Computed values

compound & system & theory & r(Si-C), bond formed, in the product geometry [Å] & r(H-Si), bond formed, in the product geometry [Å] \\
\hline
4H-SiC(000-1) with bilayer-height steps and H termination away from the reaction site & reaction SiH3CH3(g) → SiH2CH3* + H* (dissociative adsorption; SiH2CH3 goes to the C atom and H to the Si atom) at an atom of a step's edge and the lower terrace's nearest (bare Si and bare C), periodic surface cell, 2.62 nm² & r²SCAN+rVV10 & 1.93 & 1.48 \\